First-principles data

Compound & Symmetry & System & Method & Result \\
\hline
TiMn4Sn & F-43m & - & GGA-PBEsol & average DOS within approximately ±0.4 eV of the Fermi level 1.205 states/eV per atom; spin polarization around the Fermi energy 30.93 %; highest spin magnetic moment among all atomic sites 0.763 μ_B \\
Hf3GaN & Cmcm & - & HSE & average DOS within approximately ±0.4 eV of the Fermi level 0.388 states/eV per atom \\
SrNbO3 & I4/mcm & neutral H interstitial, 30-atom cell & GGA-PBEsol & average DOS within approximately ±0.4 eV of the Fermi level 0.236 states/eV per atom \\
Ta2MoCo9 & P4/mmm & - & HSEsol & average DOS within approximately ±0.4 eV of the Fermi level 0.474 states/eV per atom \\
YRhZn & P31m & neutral Zn_Y defect, calculated in a cell of 27 atoms & r²SCAN & average DOS within approximately ±0.4 eV of the Fermi level 0.462 states/eV per atom \\
AuCu2 & P63/mmc & Ag_Au defect, with 25% silver & vdW-DF3-opt1 & average DOS within approximately ±0.4 eV of the Fermi level 0.313 states/eV per atom \\
Ca2CoO3 & Immm & - & BEEF-vdW & average DOS within approximately ±0.4 eV of the Fermi level 0.453 states/eV per atom; spin polarization around the Fermi energy -74.91 %; highest spin magnetic moment among all atomic sites 0.918 μ_B \\
B20 NiSi & P213 & Be_Si defect, with 25% beryllium & SCAN & average DOS within approximately ±0.4 eV of the Fermi level 0.299 states/eV per atom \\
ZrNb3V8 & P3m1 & - & r²SCAN & average DOS within approximately ±0.4 eV of the Fermi level 1.180 states/eV per atom \\
Ti3InAl2 & P4/mmm & Mo_Ti defect (next to 8 Al and 4 Ti), 1 out of 12 & r2SCAN+SOC & average DOS within approximately ±0.4 eV of the Fermi level 0.716 states/eV per atom \\
Zr2Co2Al & P4/mbm & neutral Al_Zr defect, calculated in a cell of 30 atoms & HSEsol & average DOS within approximately ±0.4 eV of the Fermi level 0.598 states/eV per atom \\
CoNi3Al4 & Cmmm & Zn_Al defect, with 12.5% zinc & LDA & average DOS within approximately ±0.4 eV of the Fermi level 0.530 states/eV per atom; total magnetization of the cell 0.001 μ_B; highest spin magnetic moment among all atomic sites 0.000 μ_B; spin polarization around the Fermi energy -0.20 % \\